Calculated properties

| compound | symmetry | system | functional | result |
|---|---|---|---|---|
| monoclinic Mo2 Nb1 W8 | C2/m | at a pressure of 6 GPa | optPBE-vdW | mean atomic volume 16.0 A^3/atom |
| trigonal Cl1 Cs1 O6 Pd1 | P312 | - | GGA-PBEsol | C$_{33}$ 72.11 GPa; C$_{44}$ 12.42 GPa; polycrystalline Poisson's ratio ν (Hill average) 0.309; longitudinal sound velocity v$_l$ (polycrystalline) 4.670 km s⁻¹; v$_t$ (polycrystal) 2.453 km s⁻¹; Debye temperature derived from elastic moduli 329.6 K |
| hexagonal C1 Ga1 Nb1 Zr1 | P$\bar{6}$m2 | P$\bar{6}$m2 ordering, 33% unlike pairs | PBEsol+DMFT | maximum dynamically screened moment of a d shell in the paramagnetic state 0.000 Bohr magnetons; maximum instantaneous local moment of a d shell 1.696 Bohr magnetons; quasi-particle mass in units of the bare band mass 1.037 |
| tetragonal Pd2 Ta3 | I4/mmm | - | PET-OMAD-S (machine-learned potential) | lowest zone-center optical phonon frequency (negative if imaginary) 89.08 cm⁻¹ |
| Li2PbGeS3Se | Cmc21 | Cm order with 39% unlike pairs | r²SCAN | configurational energy relative to the ordered Cm structure containing 50% unlike pairs 1.287 meV per atom |
| MoCu5 | Cmmm | on the lattice of MoNi5 | r²SCAN | average DOS within approximately ±0.2 eV of the Fermi level 0.842 states/eV per atom |
| trigonal B1 Ga1 N2 | P3m1 | -1% (0001) biaxial strain | GGA-PBEsol | ε$_s$ 10.1 |
| tetragonal Ge2 Hf1 O8 Ti1 | I$\bar{4}$ | - | vdW-DF2 | median optical transition energy 6.127 eV |
| CuAl4MnSe8 | R3m | - | HSE | mean atomic volume 21.1 A^3/atom |
| tetragonal Ag1 Pt4 Sb3 Sr2 | P$\bar{4}$m2 | - | r²SCAN | mean atomic volume 22.8 A^3/atom |
| orthorhombic As1 Ni3 Sr4 | Pmm2 | - | GGA-PBEsol | calculated bandgap energy 0.00 eV |
| MnVO4 | Cmmm | - | PET-OMat-S (machine-learned potential) | mean atomic volume 10.0 A^3/atom |
| monoclinic Ag3 C6 K2 Rb1 | C2/m | - | HSE | ΔE$_f$ 0.33 eV atom⁻¹ |
| orthorhombic Ge2 Pd4 Si2 W2 Zr1 | Immm | - | r²SCAN | ΔE$_f$ -0.33 eV atom⁻¹ |
| monoclinic Mg1 O2 Zn1 | C2/m | +1.5% (001) biaxial strain | GGA-PBEsol | hole effective mass (harmonic mean over directions) 1.019 m0; strain energy per atom 4.234 meV per atom; average in-plane stress (tensile positive) 4.899 GPa |
| tetragonal Hf1 N1 W2 | P4/nmm | - | PET-OMAD-S (machine-learned potential) | Voigt–Reuss–Hill shear modulus 138.6 GPa; Hill-averaged Young's modulus 355.9 GPa; C$_{11}$ 428.8 GPa; C$_{12}$ 200.2 GPa; C$_{13}$ 186.4 GPa; C$_{33}$ 465.9 GPa |